First-principles data

Compound; Symmetry; System; Theory; Remark; Result
CdZn2Te3; Cm; Cm order with 44% unlike pairs; HSE06@PBE; -; calculated VBM–CBM gap 1.55 eV
TiFe; Pm-3m; +2.4% biaxial strain in the (001) plane; DFT-r2SCAN; doubtful; density of states within about 0.2 eV of the Fermi energy 0.194 states/eV per atom
trigonal Mg1 O2 Zn1; P3m1, #156; -3% biaxial strain parallel to (10-10); DFT-PBEsol; without LO-TO splitting; highest optical phonon frequency at Γ 672 cm⁻¹
WMoO6; -; sheet, +1.5% biaxial strain in its plane; DFT-PBEsol; doubtful; electron affinity (EA) 6.86 eV
orthorhombic Nb1 Ru3 Ta1 Ti1; Amm2, #38; -3.6% (010) biaxial strain, out-of-plane dimension fixed; DFT (LDA); -; density of states within about 0.2 eV of the Fermi energy 0.766 states/eV per atom
triclinic Ge1 Mg4 O12 Si2 Sn1; P1, #1; +1% biaxial strain parallel to (100); DFT (LDA); -; conduction-band effective mass 0.47 m0
O1 Sn1; -; freestanding sheet; DFT-PBE; -; electron affinity (EA) 2.34 eV
rhombohedral Al1 N2 Zr1; R-3m, #166; -; PET-MAD-S 1.6 (machine-learned potential); without LO-TO splitting; highest optical phonon frequency at Γ 734 cm⁻¹
tetragonal Se1 Sn1; P4₂/mmc, #131; lattice fixed to that of PtSe; DFT-r2SCAN; -; "average Fermi velocity 6.471 10⁵ m/s; elastic stiffness c11 84.49 GPa; elastic stiffness c12 175.4 GPa; elastic stiffness c13 212.4 GPa; elastic stiffness c33 312.9 GPa; elastic stiffness c44 -72.60 GPa"
monoclinic Ge1 O6 Si1 W1; P2, #3; under uniaxial strain of +1.5% in the [001] direction; DFT-PBE; -; "maximum first-shell bond length around silicon 1.642 Å; strain averaged over the two transverse directions -0.520 %"
Zn2SeS; P-4m2; +2% biaxial strain in the (001) plane; DFT-HSE06; -; calculated VBM–CBM gap 2.48 eV
Na2H2OSe; Pm; -; DFT-PBE; -; conduction-band effective mass 0.34 m0
monoclinic Mo1 O8 Ta1 V1; Cm, #8; uniaxial ε_[001] = +2%, ε⊥ = 0; DFT-r2SCAN; -; "mean nearest-neighbour distance 1.777 Å; min. V–1NN distance 1.585 Å; maximum first-shell bond length around vanadium 1.721 Å"
monoclinic Ge2 S1 Se1 Sn2 Te2; Pm, #6; -3% biaxial strain parallel to (001); r²SCAN+rVV10; -; cell volume per atom 26.3 Å³ per atom
trigonal Hg6 S1 Se2 Te3; P3m1, #156; -; DFT-PBEsol; -; "D_calc 7.887 g/cm3; mean nearest-neighbour distance 2.673 Å; lattice parameter a 4.450 Å; average Hg-site bond length (4 nearest neighbors) 2.728 Å"
hexagonal As1 Cl1 Ta1; P6₃mc, #186; -; PBE+D3(BJ); -; "density of states within about 0.4 eV of the Fermi energy 0.563 states/eV per atom; ΔE relative to the P-6m2 ordered structure (33% unlike pairs) -52.73 meV/atom"